| formula | space group | case | functional | remark | A_iso(⁶⁹Ga) [MHz] | ⁶⁹Ga anisotropic hyperfine parameter b (A∥ = a + 2b) [MHz] |
|---|---|---|---|---|---|---|
| wurtzite GaN | - | Be_i–P_N complex, charge +1, spin 1/2, about Cs symmetry, nucleus: Ga with 3 N at 1.92 Å and 1 P at 2.24 Å, 4.3 Å from the atom with the most spin | HSE06 | this charge is never the stable one; the isotropic part lacks core polarization | 177 | 7.97 |
| β-Ga2O3 | - | Zr_Ga–Li_Ga complex, charge 0, spin 1/2, on the Ga site with 4 O at a mean 1.84 Å and the Ga site with 6 O at a mean 2.00 Å, about C1 symmetry, nucleus: Ga with 6 O at 1.92 to 2.07 Å, 2.0 Å from the atom with the most spin | DD-PBE0 on HSE06 geometries | the isotropic part lacks core polarization | -57.1 | -0.46 |
| zinc-blende GaAs | - | Sn_Ga–N_As complex, charge 0, spin 1/2, about C3v symmetry, nucleus: Ga with 4 As at 2.46 Å, 10.39 Å from the atom with the most spin, mean of 3 alike | DD-PBE0 on HSE06 geometries | a mean over unlike nuclei or directions; the isotropic part lacks core polarization | 43.3 | 1.19 |
| rutile SnO2 | P42/mnm | Sb_Sn–Ga_Sn complex, charge +1, spin 1/2, about Cs symmetry, nucleus: Ga with 6 O at 1.96 to 2.16 Å, part of the defect, 2.16 Å from the atom with the most spin | HSE06 | the isotropic part lacks core polarization | -32.0 | 0.66 |
| c-Si | - | S_Si–Ga_Si complex, charge 0, spin 1/2, about C3v symmetry, nucleus: Ga with 3 Si at 2.38 Å and 1 S at 2.59 Å, part of the defect, 4.0 Å from the atom with the most spin | DD-PBE0 on HSE06 geometries | probably depends on the cell's size; the isotropic part lacks core polarization | 7.19 | 5.27 |
| 3C-GaP | - | Li_Ga, charge -1, spin 1/2, about C3v symmetry, nucleus: Ga with 4 P at 2.34 to 2.38 Å, 2.34 Å from the atom with the most spin, mean of 3 alike | PBEsol on HSE06 geometries | the isotropic part lacks core polarization | -24.0 | 2.04 |
| InGaZnO4 | P2/m | W on In's site next to a vacancy of In, Ga and Zn ordered in rows, charge -1, spin 1/2, on the In site with 6 O at a mean 2.19 Å and the In site with 6 O at a mean 2.19 Å, about C1 symmetry, nucleus: Ga with 5 O at 1.87 to 2.17 Å, 3.57 Å from the atom with the most spin | HSE06 | sensitive to the k-mesh; the isotropic part lacks core polarization | 60.2 | 2.60 |
| alpha-Al2O3 | R-3c | Ga on Al's site next to N on O's site, charge 0, spin 1/2, about C1 symmetry, nucleus: Ga with 1 N at 1.89 Å and 5 O at 1.90 to 2.09 Å, part of the defect, 1.89 Å from the atom with the most spin | r²SCAN on HSE06 geometries | the isotropic part lacks core polarization; in a test radical the isotropic part was over 25% off the all-electron value | -93.5 | 3.98 |